DFT results

r²SCAN predicts that Be2GeN2 (Cmc21) has a formation energy per atom of -0.72 eV atom⁻¹.